Calculated properties

compound; symmetry; functional; (ρλ)_max (worst transport axis) [×10⁻¹⁶ Ω m²]
tetragonal DyRu4B4; I41/acd, tetragonal; r2SCAN; 24.3